Computed values

r²SCAN+rVV10//rev-vdW-DF2 run on SiH₄* + I* → SiH₃* + HI* step on Si-terminated NbSi₂(101̄2) bearing an I precoverage of 5.2 atoms per nm², 1.53 nm² cell (remark: the same calculation in rev-vdW-DF2 missed its lab check on clean surfaces' barriers; the layer rearranges into a higher form than its reference, and a lower one may exist; an adsorbed state may be short-lived; the barrier may be too high, as the path starts above the reactants' lowest state) finished: transition-state energy relative to the separately adsorbed products = 1.85 eV
r²SCAN run on wurtzite GaN with Sr on 12.5% of the cation sites and Hf on 12.5% of the cation sites, stress-free, one quasi-random Ga36Sr6Hf6N48 cell, uniform polarization reversal through the layered hexagonal structure (remark: not checked against measurements) finished: ferroelectric switching energy barrier = 335.1 meV per formula unit, reaction energy of polarization switching, E_final − E_initial, without dopant rearrangement = -4.6 meV per formula unit, ferroelectric polarization Ps along c, half of the total reversal 2P_s = 117.9 μC/cm²